Simulation summary

According to at 0 K, r2SCAN, CaBAsO5 (P3_1, #144) has a largest clamped electro-optic coefficient of 0.71 pm/V, a clamped (n³r)_max of 3.7 pm/V and a highest ratio of constant-strain n³r to relative permittivity along the field of 0.43 pm/V.
According to r2SCAN+rVV10, ThSbSe (P4/nmm, #129) has a formation energy from the elements of -1.5 eV atom⁻¹.
According to linear response in PBEsol, CuLa2Si3 (P-6m2, #187) has an electron-phonon coupling parameter λ_el-ph of 0.47.
At the G0W0 with spin-orbit coupling level, CsCl3 (I4/mcm, #140) shows a theoretical electronic band gap of 5.3 eV.
At the DFT-PBEsol level, ZnPt2Li (Fm-3m, #225) shows an intrinsic resistivity at 300 K of 4 μΩ cm.
According to DFT-r2SCAN, MgCu2Al (Fm-3m) has an atomic volume of 14 Å^3/atom.
At the DFT-r2SCAN level, strontium metaborate (C2/c, #15) shows a formation energy from the elements of -2.9 eV atom⁻¹.
At the DFT-r2SCAN level, ZrNbGe2 (Cmcm) shows a mass density of 7.33 g/cm³, an energy above the lowest-energy combination of other phases of 195 meV per atom, a cohesive energy E_c of 5.50 eV atom⁻¹ and a DOS at the Fermi level of 0.54 per eV per atom.
According to r2SCAN+D4, AsTeI (Pnma, #62) has a theoretical electronic band gap of 0.9 eV.
According to DFT-HSE06, Ga4BaO7 (C2/c, #15) has a theoretical direct gap E_g^dir of 4.28 eV.
According to Boltzmann equation in PET-MAD, on a structure that the potential relaxed and DFT didn't, CsP2N3F2 (Fdd2, #43) (temperature: 300) has a MLIP-BTE ⟨κ_lat⟩ at 300 K of 2.34 W/mK, a κ_L along the highest-κ_L direction (BTE, MLIP, 300 K) of 2.87 W/mK, a MLIP-BTE phonon thermal conductivity at 300 K, minimised over all directions of 1.84 W/mK, a ratio of largest to smallest principal lattice thermal conductivity at 300 K from the phonon Boltzmann equation with a machine-learnt potential of 1.56, a κ_L,avg (300 K, isotopically pure, BTE, MLIP) of 2.34 W/mK and a mean relative phonon linewidth at 300 K (BTE, machine-learning potential) of 2.0 %.
At the DFT-r2SCAN level, RbNbWO6 (P2) shows a magnetization M of 0.0 Bohr magnetons per atom.